{"compound": "germanium diselenide", "space_group": "No. 43", "system": "germanium 3d core state, reference: germanium, in space group 227", "method": "r2SCAN meta-GGA", "core-electron binding energy (CEBE) measured from the VB top [eV]": 29.74, "core-level shift (CLS) [eV]": 0.38, "core-level shift excluding final-state screening [eV]": 0.02, "relaxation contribution to the binding energy shift [eV]": 0.36}
{"compound": "ordered BaZr0.5Ti0.5O3", "space_group": "No. 225", "method": "r2SCAN meta-GGA", "root-mean-square displacement of Ba along one axis at 0 K [Å]": 0.035, "root-mean-square displacement of Zr along one axis at 0 K [Å]": 0.032, "root-mean-square displacement of Ti along one axis at 0 K [Å]": 0.039, "root-mean-square displacement of O along one axis at 0 K [Å]": 0.059}
{"compound": "ScSi4B18C", "space_group": "No. 12", "system": "p-type carriers", "method": "r²SCAN + spin-orbit coupling", "remark": "The undoped crystal's own electrons and holes change the coefficient by 10 μV/K or more up to 10¹⁸ per cm³ at 900 K, and the second set's often at heavier doping and lower temperature too. Those values hang on the gap, and on giving electrons and holes the same relaxation time. r2SCAN usually makes a gap too narrow", "thermoelectric power at 600 K and a carrier density of 1e+18 cm⁻³ [μV/K]": 687, "thermoelectric power at 600 K and a carrier density of 1e+19 cm⁻³ [μV/K]": 489, "thermoelectric power at 600 K and a carrier density of 1e+20 cm⁻³ [μV/K]": 295, "thermoelectric power at 600 K and a carrier density of 1e+21 cm⁻³ [μV/K]": 117}
{"compound": "Al2SrBa2P4", "space_group": "No. 12", "method": "r²SCAN+rVV10", "remark": "without LO-TO splitting", "top zone-centre optical mode [cm-1]": 443}
{"compound": "BaNiP2O8", "space_group": "No. 147", "method": "r²SCAN+U", "phonon free energy Fph(50 K) [meV per atom]": 89, "phonon free energy Fph(100 K) [meV per atom]": 88, "phonon free energy Fph(200 K) [meV per atom]": 80, "phonon free energy Fph(298 K) [meV per atom]": 66, "phonon free energy Fph(600 K) [meV per atom]": -8, "phonon free energy Fph(1000 K) [meV per atom]": -158}
{"compound": "Ag2GaBO4", "space_group": "I-4", "method": "r2SCAN meta-GGA", "remark": "signs depend on the cell's orientation", "d14 coefficient [pC/N]": 6.4, "d15 coefficient [pC/N]": -3.7, "d31 coefficient [pC/N]": -6.2, "d36 coefficient [pC/N]": 3.0}
{"compound": "rhombohedral barium cyanamide", "system": "p-type carriers", "method": "r²SCAN + spin-orbit coupling", "thermoelectric power at 900 K and a carrier density of 1e+18 cm⁻³ [μV/K]": 813, "thermoelectric power at 900 K and a carrier density of 1e+19 cm⁻³ [μV/K]": 615, "thermoelectric power at 900 K and a carrier density of 1e+20 cm⁻³ [μV/K]": 416, "thermoelectric power at 900 K and a carrier density of 1e+21 cm⁻³ [μV/K]": 218}
{"compound": "GaLaSr2O5", "space_group": "No. 69", "system": "p-type carriers", "method": "HSE06 + spin-orbit coupling", "thermoelectric power at 900 K and a carrier density of 1e+18 cm⁻³ [μV/K]": 762, "thermoelectric power at 900 K and a carrier density of 1e+19 cm⁻³ [μV/K]": 564, "thermoelectric power at 900 K and a carrier density of 1e+20 cm⁻³ [μV/K]": 367, "thermoelectric power at 900 K and a carrier density of 1e+21 cm⁻³ [μV/K]": 184}
{"compound": "alpha-bismuth", "system": "T = 300 K", "method": "r²SCAN+rVV10", "50% thermal conductivity accumulation frequency [cm-1]": 34, "90% thermal conductivity accumulation frequency [cm-1]": 53}
{"compound": "CuTe2Br", "space_group": "P21/c", "system": "holes", "method": "HSE06 + spin-orbit coupling", "thermoelectric power at 600 K and a carrier density of 1e+18 cm⁻³ [μV/K]": 704, "thermoelectric power at 600 K and a carrier density of 1e+19 cm⁻³ [μV/K]": 506, "thermoelectric power at 600 K and a carrier density of 1e+20 cm⁻³ [μV/K]": 310, "thermoelectric power at 600 K and a carrier density of 1e+21 cm⁻³ [μV/K]": 130}
{"compound": "Ta3BiO9", "space_group": "No. 11", "method": "r2SCAN meta-GGA", "bulk modulus [GPa]": 117}
{"compound": "WTaCa2O6", "space_group": "No. 14", "system": "T = 300 K", "method": "r²SCAN+U", "median free path ℓ of the phonons that carry heat [nm]": 33, "κ-weighted median phonon speed [km s⁻¹]": 3.1, "median phonon lifetime (heat-carrying modes) [ps]": 10}
{"compound": "Sr2YSbO6", "space_group": "P21/c", "system": "holes", "method": "HSE06 + spin-orbit coupling", "remark": "The holes are so heavy that they may hop rather than move in bands, which the calculation assumes", "thermoelectric power at 900 K and a carrier density of 1e+18 cm⁻³ [μV/K]": 906, "thermoelectric power at 900 K and a carrier density of 1e+19 cm⁻³ [μV/K]": 708, "thermoelectric power at 900 K and a carrier density of 1e+20 cm⁻³ [μV/K]": 510, "thermoelectric power at 900 K and a carrier density of 1e+21 cm⁻³ [μV/K]": 313}
{"compound": "Zn2NiBa", "space_group": "No. 63", "method": "r2SCAN meta-GGA", "room-temperature resistivity [μΩ-cm]": 30.0}
{"compound": "BaRh2P4O14", "space_group": "No. 2", "method": "HSE06 hybrid DFT", "high-frequency dielectric constant": 3.17, "refractive index": 1.78, "birefringence Δn": 0.077, "below-gap reflectance": 0.079, "electronic polarizability αe [Å³ per formula unit]": 27.8}
{"compound": "ScK3Sb2O6", "space_group": "No. 164", "method": "r2SCAN meta-GGA", "root-mean-square displacement of K along one axis at 0 K [Å]": 0.058, "root-mean-square displacement of Sc along one axis at 0 K [Å]": 0.042, "root-mean-square displacement of Sb along one axis at 0 K [Å]": 0.034, "root-mean-square displacement of O along one axis at 0 K [Å]": 0.066}
{"compound": "GaAs3O9", "space_group": "Cc", "method": "r2SCAN meta-GGA", "refractive index n for polarisation along θ = 18° from z, φ = 0° from x": 1.755, "refractive index for light polarized along the b axis": 1.772, "refractive index n for polarisation along θ = 72° from z, φ = 180° from x": 1.777}
{"compound": "MgCdGe2P4", "space_group": "I-4", "method": "r2SCAN meta-GGA", "average linear CTE at 1000 K [×10⁻⁶ K⁻¹]": 6.4, "average linear CTE at 1300 K [×10⁻⁶ K⁻¹]": 6.5}
{"compound": "BiIrP", "space_group": "No. 14", "method": "r2SCAN meta-GGA", "phonon free energy Fph(50 K) [meV per atom]": 37, "phonon free energy Fph(100 K) [meV per atom]": 33, "phonon free energy Fph(200 K) [meV per atom]": 16, "phonon free energy Fph(298 K) [meV per atom]": -12, "phonon free energy Fph(600 K) [meV per atom]": -138, "phonon free energy Fph(1000 K) [meV per atom]": -364}
{"compound": "LuTlTe2", "space_group": "No. 166", "system": "p-type carriers", "method": "HSE06 + spin-orbit coupling", "maximum PF/τ at room temperature [×10¹⁰ W/(m K² s)]": 1.7, "maximum PF/τ at 600 K [×10¹⁰ W/(m K² s)]": 4.8, "maximum PF/τ at 900 K [×10¹⁰ W/(m K² s)]": 8.6}
{"compound": "AlGa2Nb", "space_group": "No. 119", "method": "r2SCAN meta-GGA", "ωp [eV]": 2.0, "root-mean-square Fermi velocity [×10⁶ m/s]": 0.44, "electron–phonon coupling-weighted log-average phonon energy ħω_log [meV]": 22, "coupling-weighted RMS phonon energy [meV]": 27, "Eliashberg function moment 2∫ω α²F(ω) dω [meV²]": 59, "phonon energy ħω where cumulative λ(ω) reaches λ/2 [meV]": 26}
{"compound": "La3SbO3", "space_group": "No. 12", "system": "p-type carriers", "method": "r²SCAN + spin-orbit coupling", "remark": "The undoped crystal's own electrons and holes change the coefficient by 10 μV/K or more up to 10¹⁸ per cm³ at 900 K, and the second set's often at heavier doping and lower temperature too. Those values hang on the gap, and on giving electrons and holes the same relaxation time. r2SCAN usually makes a gap too narrow. HSE06 gives these bands a gap of 1.26 eV", "thermoelectric power at 900 K and a carrier density of 1e+18 cm⁻³ [μV/K]": 552, "thermoelectric power at 900 K and a carrier density of 1e+19 cm⁻³ [μV/K]": 481, "thermoelectric power at 900 K and a carrier density of 1e+20 cm⁻³ [μV/K]": 286, "thermoelectric power at 900 K and a carrier density of 1e+21 cm⁻³ [μV/K]": 88}
{"compound": "AuSr2P", "space_group": "No. 11", "system": "conduction-band electrons", "method": "r²SCAN + spin-orbit coupling", "remark": "The undoped crystal's own electrons and holes change the coefficient by 10 μV/K or more up to 10¹⁸ per cm³ at 900 K, and the second set's often at heavier doping and lower temperature too. Those values hang on the gap, and on giving electrons and holes the same relaxation time. r2SCAN usually makes a gap too narrow. HSE06 gives these bands a gap of 1.18 eV", "thermoelectric power at 900 K and a carrier density of 1e+18 cm⁻³ [μV/K]": -529, "thermoelectric power at 900 K and a carrier density of 1e+19 cm⁻³ [μV/K]": -430, "thermoelectric power at 900 K and a carrier density of 1e+20 cm⁻³ [μV/K]": -243, "thermoelectric power at 900 K and a carrier density of 1e+21 cm⁻³ [μV/K]": -116}
{"compound": "CdZn2O3", "space_group": "Cc", "method": "r2SCAN meta-GGA", "C11 [GPa]": 191, "C12 [GPa]": 117, "C13 [GPa]": 97.0, "C22 [GPa]": 193, "C23 [GPa]": 102, "C33 [GPa]": 191}